Simulation summary

[r²SCAN+rVV10] free-standing rutile (P42/mnm) SnO2(110) slab with 6 cation layers, p(2×1), clean surfaces, 2 substitutional Ga at Sn sites with 1 O vacancy per 43 Å² cell, dopants in the middle of the film (remark: not checked against measurements): ⟨ECoN⟩ of Ga = 5.0, average length of the bonds formed by gallium = 1.934 Å, average Bader charge on the gallium atoms = 1.97 e, nearest-neighbor Ga–Ga distance = 2.83 Å, shortest Ga–V_O distance = 2.34 Å, mean change of the bond vectors well away from the dopants = 0.03 Å
[r²SCAN+rVV10] a free-standing (0001) film of 7 cation layers cut from wurtzite (P63mc) AlN, 2×2 cell, with 3 × (OH⁻ added on the positive face and H⁺ added on the negative face), doped with 1 Ga for Al per 33 Å² cell, dopants in the middle layers (remark: not checked against measurements): ⟨ECoN⟩ of Ga = 4.0, average length of the bonds formed by gallium = 1.942 Å, average Bader charge on the gallium atoms = 1.61 e, mean change of the bond vectors well away from the dopants = 0.00 Å